Computed values

When the gas-phase reaction TaMe5 + H2S → TaMe4(SH) + CH4 is calculated with CCSD(T)//PBE0-D3(BJ) (remark: not checked against measurements; the barrier from the reactants' complex may be much higher), the enthalpy of activation at 298 K (one step, relative to separated reactants) is 22.0 kJ mol⁻¹.

We ran PBE0-D3(BJ) on the gas-phase reaction PtCp2 + H2O → PtCp(OH) + CpH (remark: not checked against measurements; the saddle lies below the separated products; the barrier from the reactants' complex may be much higher) and found that its enthalpy of activation at 298 K (one step, relative to separated reactants) is 45.1 kJ mol⁻¹ and its activation entropy ΔS‡ at 298 K and 1 bar, elementary step, referenced to the isolated reactants is -154 J/(mol K).

When the gas-phase oxidative addition Mo(CH2CHCH2)Cp(CO) + H2O → MoH(CH2CHCH2)Cp(OH)(CO) is calculated with PW6B95-D3(BJ)//ωB97X-D3(BJ) (remark: the same calculation in ωB97M-V missed its lab check on activation energies; part of the path wasn't followed, so the barrier may be higher), the activation enthalpy at 298 K relative to the separated reactants on the singlet surface is 29.9 kJ mol⁻¹.

We ran r²SCAN-D4//PBE0-D3(BJ) on the gas-phase reaction Bi(NEt2)3 + H2O → Bi(NEt2)2(OH) + HNEt2 (remark: not checked against measurements; the reactants first form a complex; the barrier from the reactants' complex may be much higher) and found that its enthalpy of activation at 298 K (one step, relative to separated reactants) is -17.2 kJ mol⁻¹.